{"formula": "cubic aluminum arsenide", "case": "Be atom occupying an Al lattice site neighboring an O atom occupying an As lattice site, q = 0, C3v", "xc": "RPBE at r²SCAN's lattice", "average O–Al bond length (3 bonds of the defect O, 64-site supercell, single k-point) [Å]": 1.937, "average Be–As bond length (3 bonds of the defect Be, 64-site supercell, single k-point) [Å]": 2.206}